## Ir-In compound IrIn2 in Fm-3m, using the IrPb2 cell parameters
PBEsol results
C44: 31.16 GPa
isotropic Poisson ratio (VRH): 0.290
polycrystalline P-wave velocity: 3.201 km/s
polycrystalline shear wave velocity: 1.741 km/s
Debye temperature from elastic constants: 201.2 K

## Li-Ti-Rh-Sn compound LiTiRhSn in F-43m, using the LiZrRhSn cell parameters
r2SCAN results
C44: 61.50 GPa
isotropic Poisson ratio (VRH): 0.278
polycrystalline P-wave velocity: 4.739 km/s
polycrystalline shear wave velocity: 2.626 km/s
Debye temperature from elastic constants: 340.2 K

## BaCaBiBr (barium calcium bismuth bromide) in R-3m, using the BaCaSbBr cell parameters
SevenNet-0 (machine-learned potential) results
C44: 14.29 GPa
isotropic Poisson ratio (VRH): 0.385
polycrystalline P-wave velocity: 2.954 km/s
polycrystalline shear wave velocity: 1.280 km/s
Debye temperature from elastic constants: 126.6 K

## Co4RhAl5 in P4/mmm
MACE-MPA-0 (machine-learned potential) results
C44: 131.1 GPa
isotropic Poisson ratio (VRH): 0.256
polycrystalline P-wave velocity: 7.209 km/s
polycrystalline shear wave velocity: 4.129 km/s
Debye temperature from elastic constants: 596.7 K